GGA-PBEsol predicts that an As substitutional on P in cubic BP (electrically neutral) has a distance from As to B (the 4 nearest B) of 2.03 Å and a stretching force constant between As and B (the 4 nearest B) of 9.9 eV/Å².